DFT (r2SCAN) predicts that a sheet of CdZnCl4 (+1% biaxial strain in its plane) has an electron affinity (EA) of 3.64 eV.

HSE06@PBE gives an ultrathin sheet of ZrSSe an electron affinity (EA) of 4.68 eV.

HSEsol gives an ultrathin sheet of MoWTe$_{4}$ an electron affinity (EA) of 3.64 eV.

PW91 predicts that an ultrathin sheet of magnesium bromide (MgBr$_{2}$) has an electron affinity (EA) of 2.70 eV.

MS2 predicts that an ultrathin sheet of molybdenum disulfide (MoS$_{2}$) (on the lattice of MoSe2) has an electron affinity (EA) of 4.99 eV.

DFT-LDA predicts that an ultrathin sheet of gallium telluride (GaTe) (-1% biaxial strain in its plane) has an electron affinity (EA) of 3.51 eV.

HSE06@PBE gives a sheet of GaAsP2 (+1.5% uniaxial strain along a shortest lattice vector, other dimensions held) (remark: doubtful) an electron affinity (EA) of 5.03 eV.

HSE06@PBE predicts that an ultrathin sheet of PtHfS$_{4}$ has an electron affinity (EA) of 4.95 eV.

hybrid DFT (HSE06) gives an ultrathin sheet of Sn$_{2}$S$_{3}$Se (+3% uniaxial strain along a shortest lattice vector) an electron affinity (EA) of 5.21 eV.

r2SCAN+D3(BJ) gives an ultrathin sheet of Ge$_{3}$Si$_{3}$P$_{4}$As$_{2}$ (remark: doubtful) an electron affinity (EA) of 3.85 eV.

HSE06@PBE gives a sheet of Mo2S3Se (+1.5% uniaxial strain along a shortest lattice vector, other dimensions held) (remark: doubtful) an electron affinity (EA) of 3.70 eV.

DFT-LDA predicts that a sheet of BiSb3Se3Te3 (+3% uniaxial strain in its plane, at right angles to a shortest lattice vector) (remark: doubtful) has an electron affinity (EA) of 5.17 eV.